Computed values

| Formula | Symmetry | Functional | Energy relative to the composition-weighted average of PtSbSe and PtBiSe in their Pmn21 forms [meV per atom] |
|---|---|---|---|
| Pt4Bi3SbSe4 | Cm | DFT-PBEsol | -2.736 |